Q: What does r²SCAN give for ordered ZnSe0.5S0.5 (space group Cm)?
A: The atomic volume is 21.1 Å^3/atom.

Q: What does HSE give for AlYZn4 (space group P6/mmm)?
A: The atomic volume is 17.9 Å^3/atom.

Q: What does PET-OMat-S (machine-learned potential) give for Sc3AgIn2 (space group P4/mmm)?
A: The atomic volume is 21.9 Å^3/atom.

Q: What does MS0 give for CsRbCa2As2 (space group P4mm)?
A: The atomic volume is 36.8 Å^3/atom.

Task: estimate the rigid-ion Morse (force field) result for ordered Mg0.75Zn0.25O (space group Pmmm) (at 4 GPa).
Answer: atomic volume 9.2 Å^3/atom

Task: estimate the r²SCAN result for BaPdAsO6 (space group P312).
Answer: atomic volume 14.4 Å^3/atom

Q: What does PBEsol+D3(BJ) give for SiBiTe3 (space group R-3)?
A: The atomic volume is 29.9 Å^3/atom.

Q: What does HSE give for Zn2ZrTiO6 (space group R3)?
A: The atomic volume is 10.9 Å^3/atom.